Computed values

Co2Ni3Rh2 intermetallic (space group C2/m) by r²SCAN -> states at the Fermi level 1.00 per eV per atom
HfZn3 intermetallic (space group R-3m) by r²SCAN -> unscreened plasma energy of free electrons 3.92 eV, least unscreened plasma energy over polarisations 3.85 eV, lowest plasmon 14.38 eV, plasmonic quality −ε1/ε2 at 633 nm 0.15, sunlight absorbed by an opaque piece 40 %, daylight through a 10 nm film 28 %